Q: What does HSE06@PBE give for Cs2TeICl5 (space group I4mm, No. 107)?
A: The computed VBM–CBM gap is 2.88 eV.

Task: estimate the HSE06 result for SrHfV2O8 (space group C2/m) (-0.75% uniaxial strain along [001]).
Answer: computed VBM–CBM gap 4.61 eV